DFT results

| Formula | Case | Theory | Remark | Energy of the final state relative to the neutral dangling bond alone and H2 in the gas [eV] |
|---|---|---|---|---|
| threefold-coordinated Si atom with one dangling bond and three O neighbours, near the interface between SiO2 and Si(110) | 4.3 Å into the amorphous SiO2 from interface 2, total charge 0, reaction: Si• + H2 → Si-H + H | r2SCAN | one path at one site in one model; the products have a lower arrangement; the same calculation in HSE06 missed its lab check | 0.48 |